r2SCAN, for the best-conducting or the mean polarisation predicts that Sr3Al2Ge2 (Immm) has a threshold energy for interband transitions to give ε″ = 1 (most conductive or averaged polarisation) of 0.74 eV and an energy of the first plasmon for the polarisation of highest conductivity or averaged over polarisations of 0.69 eV.

r2SCAN, for the best-conducting or the mean polarisation gives Y3Se4 (R3m, rhombohedral) a threshold energy for interband transitions to give ε″ = 1 (most conductive or averaged polarisation) of 0.85 eV.

r2SCAN+rVV10, for the best-conducting or the mean polarisation predicts that BaAlGeF (P4/nmm, tetragonal) has a threshold energy for interband transitions to give ε″ = 1 (most conductive or averaged polarisation) of 0.54 eV.

r2SCAN, for the best-conducting or the mean polarisation gives Hf2CoCuGe2 (P3m1, trigonal) a threshold energy for interband transitions to give ε″ = 1 (most conductive or averaged polarisation) of 0.57 eV.

r2SCAN, for the best-conducting or the mean polarisation predicts that 3R-niobium(IV) selenide (R3m, rhombohedral) has a threshold energy for interband transitions to give ε″ = 1 (most conductive or averaged polarisation) of 0.44 eV and an energy of the first plasmon for the polarisation of highest conductivity or averaged over polarisations of 0.94 eV.

r2SCAN, for the best-conducting or the mean polarisation predicts that K2NiF4-type Sr2CoO4 has a threshold energy for interband transitions to give ε″ = 1 (most conductive or averaged polarisation) of 0.59 eV.

r2SCAN, for the best-conducting or the mean polarisation gives HgSbAs (R3m) a threshold energy for interband transitions to give ε″ = 1 (most conductive or averaged polarisation) of 0.86 eV and an energy of the first plasmon for the polarisation of highest conductivity or averaged over polarisations of 0.54 eV.

r2SCAN, for the best-conducting or the mean polarisation predicts that La5S7 (C2/m) has a threshold energy for interband transitions to give ε″ = 1 (most conductive or averaged polarisation) of 2.10 eV and an energy of the first plasmon for the polarisation of highest conductivity or averaged over polarisations of 1.05 eV.

r2SCAN+rVV10, for the best-conducting or the mean polarisation gives VTe2 (vanadium(IV) telluride) (P-6m2, hexagonal) a threshold energy for interband transitions to give ε″ = 1 (most conductive or averaged polarisation) of 0.37 eV.

r2SCAN+rVV10, for the best-conducting or the mean polarisation predicts that InSb2Te4 (R-3m, rhombohedral) (wavelength: 350, thickness: 10) has a threshold energy for interband transitions to give ε″ = 1 (most conductive or averaged polarisation) of 0.33 eV.

r2SCAN, for the best-conducting or the mean polarisation predicts that Ba4Bi3O11 (Amm2, orthorhombic) has a threshold energy for interband transitions to give ε″ = 1 (most conductive or averaged polarisation) of 1.43 eV and an energy of the first plasmon for the polarisation of highest conductivity or averaged over polarisations of 0.68 eV.

r2SCAN, for the best-conducting or the mean polarisation predicts that TmCu2Ge2 (I4/mmm) (wavelength: 710, thickness: 10) has a threshold energy for interband transitions to give ε″ = 1 (most conductive or averaged polarisation) of 0.37 eV.

r2SCAN+rVV10, for the best-conducting or the mean polarisation predicts that Ta4N5 (I4/m, tetragonal) has a threshold energy for interband transitions to give ε″ = 1 (most conductive or averaged polarisation) of 0.82 eV and an energy of the first plasmon for the polarisation of highest conductivity or averaged over polarisations of 3.04 eV.

r2SCAN, for the best-conducting or the mean polarisation predicts that La5Se7 (C2/m, monoclinic) has a threshold energy for interband transitions to give ε″ = 1 (most conductive or averaged polarisation) of 1.87 eV and an energy of the first plasmon for the polarisation of highest conductivity or averaged over polarisations of 0.95 eV.

r2SCAN, for the best-conducting or the mean polarisation predicts that KB6 (potassium hexaboride) (Pm-3m, cubic) has a threshold energy for interband transitions to give ε″ = 1 (most conductive or averaged polarisation) of 0.36 eV and an energy of the first plasmon for the polarisation of highest conductivity or averaged over polarisations of 2.11 eV.

r2SCAN, for the best-conducting or the mean polarisation gives Heusler Cu2ZrAl (Fm-3m) a threshold energy for interband transitions to give ε″ = 1 (most conductive or averaged polarisation) of 0.58 eV.